DFT results

Compound, Symmetry, Case, Theory, Net spin moment of the cell [μB], Largest spin moment on one atom [μB]
barium pentatitanate (BaTi5O11), P2_1/c, "neutral Ti vacancy defect (site 3 of 5), supercell of 68 atoms", LAK, 2, 0.784